crystal  symmetry  system  method  remark  result
perovskite BaZrO<sub>3</sub> with 1 Sc and 1 Nb both substituting for Zr per 8 formula units  -  lowest-energy configuration found, relaxed to zero stress, space group C2/m  DD-PBE0 on r²SCAN+rVV10 geometries  not checked against measurements; its symmetry isn't settled  calculated bandgap 4.3 eV
monoclinic zirconia  P2<sub>1</sub>/c  Cl on the O site complexed with F in an interstitial position, charge +1, spin 1/2, on the O site with 3 Zr at a mean 2.09 Å, about C1 symmetry, nucleus: Zr with 7 O at 2.04 to 2.36 Å and 1 Cl at 2.92 Å, 2.18 Å from the atom with the most spin  DFT-HSE06  this charge is never the stable one; the isotropic part is numerically unsure by about 3 MHz; the isotropic part lacks core polarization  ⁹¹Zr Fermi contact term A<sub>iso</sub> 7.79 MHz
transition state of the gas-phase abstraction Mo((CH3)3CN)2Cl2 + SiCl3 → Mo((CH3)3CN)2Cl + SiCl4  -  on the doublet surface  ωB97X-D3(BJ)  -  r(Mo–Cl) for the bond being broken 2.43 Å; breaking-bond Mo-Cl MBO 0.60; length of the forming Si–Cl bond 2.36 Å; Mayer bond order of the forming Si-Cl bond 0.60
formation of GaF(NH<sub>2</sub>)<sub>2</sub>(NH<sub>3</sub>) and Ga(NH<sub>2</sub>)<sub>3</sub>(NH<sub>3</sub>) from HF and Ga(NH<sub>2</sub>)<sub>2</sub>(NH<sub>3</sub>)(NHGa(NH<sub>2</sub>)<sub>2</sub>(NH<sub>3</sub>)) in an aqueous medium  -  solutes in molecular (undissociated) form, 1 M in pure water, implicit solvation only  ωB97M-V/C-PCM//B3LYP-D4  checked against only a few measurements  ΔG at 25 °C -75.9 kJ mol⁻¹